Computed values

According to rev-vdW-DF2, scission of surface-bound Rh(CH₂CHCH₂)(CO) into surface-bound Rh(CH₂CHCH₂) and CO on Rh(111) (remark: an earlier saddle may be higher) has a Rh-O separation at the saddle point for the dissociating bond of 3.15 Å, a transition-state imaginary-mode wavenumber with immobile slab atoms, sign dropped of 45 cm-1, a q_Bader(ads) at the TS of -0.06 e and a ZPE difference between transition state and initial state of -0.02 eV.